Computed values

When a (010)-oriented intermetallic Ca<sub>2</sub>ZnBi<sub>2</sub> surface in Cmc2<sub>1</sub>, #36 is calculated with r²SCAN, the adsorption energy of the undissociated H<sub>2</sub> molecule with the r²SCAN meta-GGA is -0.12 eV. We ran r²SCAN on the (210) surface of lithium neodymium silicide (LiNd<sub>2</sub>Si<sub>2</sub>) in P4/mbm, #127 and found that its work function φ is 3.47 eV. We ran r²SCAN on intermetallic MnNiAl<sub>2</sub> in P4/mmm, #123 and found that its mean formation energy of a set of vacancies is 1.03 eV. We ran r2SCAN+U on barium manganese iron oxide (BaMn<sub>2</sub>Fe<sub>4</sub>O<sub>11</sub>) in Cc, #9 and found that its net spin moment is 0.33 Bohr magnetons per atom.